DFT results

1. Ta$_3$Mo (Pmma, no. 51): DFT-r2SCAN (ρλ)_max (worst transport axis) 12.7 ×10⁻¹⁶ Ω m²
2. Ti$_4$ZnSn (Pmmn, no. 59): DFT-r2SCAN (ρλ)_max (worst transport axis) 74.9 ×10⁻¹⁶ Ω m²
3. Cu$_2$VSe$_4$ (P-42m, no. 111): r2SCAN+rVV10 (ρλ)_max (worst transport axis) 27.8 ×10⁻¹⁶ Ω m²
4. Ba$_8$MgIn$_2$ (C2/m, no. 12): DFT-r2SCAN (ρλ)_max (worst transport axis) 93.6 ×10⁻¹⁶ Ω m², spin polarization P of the electric current 7 %
5. KNaN (C2/m): r2SCAN+rVV10 (ρλ)_max (worst transport axis) 203 ×10⁻¹⁶ Ω m²
6. Ca3Ag3Au2 (P-62m): DFT-r2SCAN (ρλ)_max (worst transport axis) 21.8 ×10⁻¹⁶ Ω m²
7. BaSrGe2 (Pmc21): DFT-r2SCAN (ρλ)_max (worst transport axis) 100 ×10⁻¹⁶ Ω m²
8. K3BaAc2O6 (C2/m): DFT-r2SCAN (ρλ)_max (worst transport axis) 246 ×10⁻¹⁶ Ω m², spin polarization P of the electric current -100 %
9. Sr$_3$Pt$_2$Zn$_3$ (Cmcm, no. 63): DFT-r2SCAN (ρλ)_max (worst transport axis) 32.7 ×10⁻¹⁶ Ω m²
10. VMo$_2$ (Cmcm, no. 63): DFT-r2SCAN (ρλ)_max (worst transport axis) 9.19 ×10⁻¹⁶ Ω m²
11. MgZr$_2$S$_4$ (P2/m, no. 10): DFT-r2SCAN (ρλ)_max (worst transport axis) 162 ×10⁻¹⁶ Ω m²
12. Y$_2$Sn (P-62m, no. 189): DFT-r2SCAN (ρλ)_max (worst transport axis) 114 ×10⁻¹⁶ Ω m², spin polarization P of the electric current 74 %